Computed values

Co at the symmetric [1-210] tilt grain boundary with (10-13) boundary plane in hcp Ru, replacing the least crowded ruthenium atom, one solute atom for every 0.67 nm² by DFT-r2SCAN (remark: this method missed its lab check) => ΔE_seg (bulk Ru substitutional reference, negative = exothermic segregation) -0.01 eV